Computed values

Bi2Se2S (Immm), holes
functional: HSE06 with spin–orbit coupling
highest power factor over relaxation time (300 K): 22 ×10¹⁰ W/(m K² s)
highest power factor over relaxation time (600 K): 54 ×10¹⁰ W/(m K² s)
highest power factor over relaxation time (900 K): 77 ×10¹⁰ W/(m K² s)

monoclinic Ga₇ScN₈ (Cm, No. 8), n-type carriers
functional: r²SCAN with spin–orbit coupling
Seebeck coefficient at 300 K (doping 1e+18 per cm³): -293 μV/K
Seebeck coefficient at 300 K (doping 1e+19 per cm³): -120 μV/K
Seebeck coefficient at 300 K (doping 1e+20 per cm³): -32 μV/K

hexagonal FeGe (P6/mmm)
functional: r²SCAN
vibrational free energy (50 K): 35 meV/atom
vibrational free energy (100 K): 32 meV/atom
vibrational free energy (200 K): 16 meV/atom
vibrational free energy (298 K): -10 meV/atom
vibrational free energy (600 K): -133 meV/atom
vibrational free energy (1000 K): -356 meV/atom

tetragonal AlAgGeS₄ (I4̄, No. 82), calculated at 600 K
functional: r²SCAN
cubic forces at classical thermal displacements percent of harmonic: 26
four phonon percent of heat carrying phonons scattering: 30
tunnelling percent of conductivity: 17

LaGd3O4Cl4 (Amm2)
functional: r²SCAN
volume: 18 Å³ per atom

hexagonal AuHoGe (P6₃mc, No. 186)
functional: r²SCAN with spin–orbit coupling
remark: The undoped crystal's own electrons and holes change the coefficient by 10 μV/K or more up to 10²⁰ per cm³ at 300 K, up to 10²⁰ at 600 K and up to 10²⁰ at 900 K, and the second set's often at heavier doping and lower temperature too. Those values, of which some even have their sign reversed, hang on the overlap, and on giving electrons and holes the same relaxation time. r2SCAN can close a real gap. In the DFT code and without spin-orbit coupling, HSE06 gives these bands no gap
undoped carriers of each sign (300 K): 1.6e+20 per cm³
undoped carriers of each sign (600 K): 2.1e+20 per cm³
undoped carriers of each sign (900 K): 2.9e+20 per cm³

orthorhombic MgB₂C₂ (Pnnm, No. 58), p-type conduction
functional: HSE06 with spin–orbit coupling
highest power factor over relaxation time (300 K): 5.8 ×10¹⁰ W/(m K² s)
highest power factor over relaxation time (600 K): 28 ×10¹⁰ W/(m K² s)
highest power factor over relaxation time (900 K): 65 ×10¹⁰ W/(m K² s)

orthorhombic barium metaniobate (Pbam, No. 55)
functional: r²SCAN
highest phonon frequency: 879 cm-1
highest longitudinal phonon frequency at gamma: 845 cm-1
mean phonon frequency: 343 cm-1
Debye temperature of the mean phonon frequency: 658 K
widest phonon gap: 0 cm-1
zero point energy: 63.8 meV/atom

monoclinic vanadium diphosphide (C2/m, No. 12), n-type carriers
functional: r²SCAN with spin–orbit coupling
remark: The undoped crystal's own electrons and holes change the coefficient by 10 μV/K or more up to 10²⁰ per cm³ at 300 K, up to 10²¹ at 600 K and up to 10²¹ at 900 K, and the second set's often at heavier doping and lower temperature too. Those values hang on the overlap, and on giving electrons and holes the same relaxation time. r2SCAN can close a real gap. HSE06 gives these bands no gap
Seebeck coefficient at 300 K (doping 1e+18 per cm³): 0 μV/K
Seebeck coefficient at 300 K (doping 1e+19 per cm³): -1 μV/K
Seebeck coefficient at 300 K (doping 1e+20 per cm³): -10 μV/K
Seebeck coefficient at 300 K (doping 1e+21 per cm³): -41 μV/K

CuCrHfS4 (Imma), at 300 K
functional: r²SCAN
cubic forces at classical thermal displacements percent of harmonic: 19
four phonon percent of heat carrying phonons scattering: 9
tunnelling percent of conductivity: 3

hexagonal SrBaAs₂ (P6̄2m, No. 189)
functional: r²SCAN+rVV10
vibrational free energy (50 K): 20 meV/atom
vibrational free energy (100 K): 14 meV/atom
vibrational free energy (200 K): -13 meV/atom
vibrational free energy (298 K): -52 meV/atom
vibrational free energy (600 K): -215 meV/atom
vibrational free energy (1000 K): -490 meV/atom

γ-palladium(II) chloride
functional: r²SCAN with spin–orbit coupling
remark: The undoped crystal's own electrons and holes change the coefficient by 10 μV/K or more up to 10¹⁸ per cm³ at 600 K and up to 10¹⁹ at 900 K, and the second set's often at heavier doping and lower temperature too. Those values, of which some even have their sign reversed, hang on the gap, and on giving electrons and holes the same relaxation time. r2SCAN usually makes a gap too narrow. HSE06 gives these bands a gap of 2.08 eV
undoped Seebeck coefficient (best conducting, 600 K): -454 μV/K
undoped Seebeck coefficient (best conducting, 900 K): -343 μV/K
undoped Seebeck coefficient (second, 600 K): 14 μV/K
undoped Seebeck coefficient (second, 900 K): -389 μV/K
undoped Seebeck coefficient (third, 600 K): -468 μV/K
undoped Seebeck coefficient (third, 900 K): -47 μV/K